DFT results

[r2SCAN+rVV10] LaOF(101) [P4/nmm] on top of YSF(0001) [P6_3/mmc]: work of interfacial separation = 1.43 J m⁻², shortest film–substrate distance = 2.17 angstrom, interface dipole = -1.53 eV